DFT results

Compound & Space group & Case & Theory & Result \\
\hline
NaY2AgSe4 & P2/m & Co substituting for Ag, 1 in 4 & r2SCAN meta-GGA & unit-cell edge length a 7.175 Å; unit-cell parameter b 4.121 Å; c lattice constant 7.126 Å; mean distance between the dopant and its 6 nearest neighbours 2.818 Å; relative change in volume per atom 0.075 % \\
Hf4Mn3Ir & Pmmm & - & DFT (PBEsol) & unit-cell edge length a 3.155 Å; unit-cell parameter b 4.482 Å; c lattice constant 8.862 Å; density 14.19 g/cc; mean NN distance 2.697 Å; average distance d_avg from Hf to the 8 nearest atoms 2.731 Å \\
Ti6CN2 & P42/mnm & - & r2SCAN meta-GGA & unit-cell edge length a 4.959 Å; c lattice constant 9.176 Å \\
6H-ZnS & - & chromium-for-zinc substitution (site 3 of 3), 1/18 substitution & r2SCAN meta-GGA & unit-cell edge length a 3.810 Å; c lattice constant 18.77 Å; mean distance between the dopant and its 4 nearest neighbours 2.384 Å; relative change in volume per atom 0.484 % \\
MgSc2Sn & P4/mmm & - & r2SCAN meta-GGA & unit-cell edge length a 4.539 Å; c lattice constant 4.310 Å \\
powellite (CaMoO4) & - & sodium-for-calcium substitution, 1/8 substitution & r2SCAN meta-GGA & unit-cell edge length a 5.230 Å; c lattice constant 11.38 Å; mean distance between the dopant and its 8 nearest neighbours 2.505 Å; relative change in volume per atom 0.155 % \\
Mg2HgZnTe4 & P-4m2 & cadmium-for-zinc substitution, 1/4 substitution & r2SCAN meta-GGA & unit-cell edge length a 4.569 Å; c lattice constant 12.77 Å; mean distance between the dopant and its 4 nearest neighbours 2.845 Å; relative change in volume per atom 1.230 % \\
Ag2TeI4 & I4/m & phosphorus-for-tellurium substitution, 1/4 substitution & HSE06 hybrid DFT & unit-cell edge length a 8.243 Å; c lattice constant 7.868 Å; mean distance between the dopant and its 4 nearest neighbours 2.775 Å; relative change in volume per atom -1.167 % \\